Computed values

Formula & Space group & System & Method & Remark & Result \\
\hline
NbSc$_{6}$Te$_{2}$ & P$\bar{6}$2m, #189 & - & r2SCAN & - & reflectivity at 450 nm 41 %; reflectivity at 550 nm 52 %; reflectivity at 633 nm 58 %; reflectivity at 650 nm 59 % \\
Ga$_{6}$ZnZr & Cmmm, #65 & - & r2SCAN & - & magnitude of e²qQ/h at the Zn site 13.5 MHz; Zn NQR frequency ν$_{NQR}$ (highest line) 3.93 MHz \\
ZnCu$_{2}$SiSe$_{3}$S & Cm, #8 & - & HSE06 & - & calculated direct band gap 1.78 eV; calculated E$_{g}$^SOC 1.76 eV \\
InPd$_{7}$ & I4/mmm, #139 & - & r2SCAN & - & unscreened Drude plasma energy 4.97 eV; minimum Drude plasma frequency over polarization directions 3.99 eV; localized surface plasmon resonance quality factor −ε$_{1}$/ε$_{2}$ at 633 nm 0.67; total solar absorptance of an opaque surface 30 %; light transmittance τ$_{v}$ of a 10 nm layer 24 %; mean ε2 over 800–2500 nm (interband only, no Drude term) 45 \\
SnAu$_{6}$Pd & Amm2, #38 & 119Sn Mössbauer parameters & r2SCAN & - & isomeric shift of Sn referred to CaSnO$_{3}$ or SnO$_{2}$ 2.00 mm/s; quadrupolar splitting for Sn 0.70 mm/s; Sn-site V$_{zz}$ -8.16 ×10²¹ V/m²; tin electric field gradient (EFG) asymmetry parameter 0.45 \\
Tb3CuSiS7 & P63 & - & HSE06 & 4f levels left out & calculated E$_{g}$ 2.68 eV \\
InCr$_{8}$Ta$_{3}$ & P3m1, #156 & - & r2SCAN & - & unscreened Drude plasma energy 2.73 eV; minimum Drude plasma frequency over polarization directions 2.35 eV; lowest volume plasmon energy E$_{p}$ 20.37 eV; total solar absorptance of an opaque surface 38 %; light transmittance τ$_{v}$ of a 10 nm layer 12 %; spectral extent of optical hyperbolicity 0.00 eV \\
MnCeNa$_{2}$Cl$_{8}$ & P2/m, #10 & - & r²SCAN+U+rVV10 & - & MFA critical temperature T$_{c}$ 13 K; Curie-Weiss temperature θ$_{CW}$ 13 K; energy span of the magnon dispersion 2.7 meV; magnon stiffness 4.3 meV Å²; micromagnetic exchange stiffness 0.03 pJ/m \\
Ti$_{3}$Fe$_{7}$O$_{15}$ & Cc, #9 & - & r²SCAN+U shifted to the HSE06 gap & - & refractive index at 589 nm for light polarized along b 2.51; refractive index n for 589 nm light polarised nearly normal to the b–c plane 2.51; index of refraction at 589 nm for light polarized 3° from the c-axis 2.63 \\
CaHAsO4 & P2/c & - & r²SCAN shifted to the HSE06 gap & - & photon energy at which the direct absorption coefficient reaches 1 μm⁻¹ 5.68 eV; calculated E$_{onset}$ − E$_{g}$ 0.11 eV; photon energy at which the direct absorption coefficient reaches 10 μm⁻¹ 6.97 eV; α$_{direct}$ at λ = 589 nm 0.00 per μm; ideal solar cell efficiency for a 0.5 μm thick absorber with direct absorption only 0.0 % \\
FeBiSr$_{2}$O$_{6}$ & Fm$\bar{3}$m, #225 & - & r²SCAN+U & - & n(Bi 6s) per atom summed over filled states 0.9; band center ε_6s − E$_{VBM}$ of occupied Bi states -9.78 eV; n(Bi 6p) per atom summed over filled states 1.1; band center ε_6p − E$_{VBM}$ of occupied Bi states -5.01 eV; n(Fe 3d) per atom summed over filled states 5.6; band center ε_3d − E$_{VBM}$ of occupied Fe states -6.12 eV \\
Pd$_{12}$Ti$_{6}$Mg & R$\bar{3}$, #148 & - & r2SCAN & - & magnetic moment 0.00 μB/atom \\